DFT results

crystal & symmetry & system & theory & B0 [GPa] & experiment \\
\hline
hexagonal NbZr2HfN4 & P-6m2, no. 187 & - & r²SCAN & 279 & - \\
cubic osmium diselenide (OsSe2) & Pa-3, no. 205 & - & GGA-PBEsol & 182 & - \\
tetragonal NbTiCN & P4/mmm, no. 123 & - & r²SCAN+D3(BJ) & 309 & - \\
cubic cadmium selenide & F-43m, no. 216 & - & GGA-PBEsol & 52 & CdSe (P63mc): bulk modulus = 53 GPa \\
cubic beryllium molybdate (BeMoO4) & F-43m, no. 216 & - & PET-OMat-S+D3(BJ) (machine-learned potential) & 80 & - \\
Heusler AlPd2Sc & Fm-3m, no. 225 & - & PET-OMAD-S (machine-learned potential) & 133 & - \\
indium phosphide (InP) & - & - & DFT-LDA & 71 & bulk modulus = 71 GPa (cubic) \\
tetragonal BeCd2Se3 & I-4m2, no. 119 & - & GGA-PBEsol & 59 & - \\
CsCl-type CaPd & - & - & DFT-LDA & 74 & - \\
rhombohedral AlBNAs & R3m, no. 160 & - & GGA-PBEsol & 153 & - \\
L12 Ga3Sc & - & - & GGA-PBEsol & 83 & - \\
B2NP & P3m1 & - & PET-OMAD-S (machine-learned potential) & 216 & - \\
tetragonal ordered Zn0.5Hg0.5Te & P-4m2, no. 115 & - & PET-OMAD-S (machine-learned potential) & 45 & - \\
tetragonal HfSiS & P4/nmm, no. 129 & - & PET-OMAD-S (machine-learned potential) & 136 & - \\
antifluorite rubidium sulfide & Fm-3m, no. 225 & -0.8% equibiaxial strain in (001) & GGA-PBEsol & 19 & - \\
B1 sodium fluoride & - & P = 6 GPa & DFT-LDA & 89 & NaF (Fm-3m) at ambient pressure: bulk modulus = 48.2 GPa (single crystal, 300 K, from measured single-crystal elastic constants) \\
Mg4Ag4SbAs3 & P-43m & - & PET-OMAD-S (machine-learned potential) & 69 & - \\
trigonal ordered In0.5Sc0.5N & P3m1, no. 156 & - & GGA-PBEsol & 140 & - \\
cubic Ga2Li & Fm-3m, no. 225 & cell parameters taken from AuGa2 & GGA-PBEsol & 24 & - \\
Au & Fm-3m & - & vdW-DF2 & 114 & bulk modulus = 172 GPa (298 K, adiabatic, polycrystalline average) \\
YRh3Ga & Pm-3m & - & GGA-PBEsol & 140 & - \\
half-Heusler SnCoV & - & - & PET-OMat-S (machine-learned potential) & 138 & - \\
TiMo & Pm-3m & - & PET-OMAD-S (machine-learned potential) & 161 & - \\
antifluorite diberyllium boride & - & - & GGA-PBEsol & 149 & bulk modulus = 126 GPa (ceramic, ultrasonic velocity) \\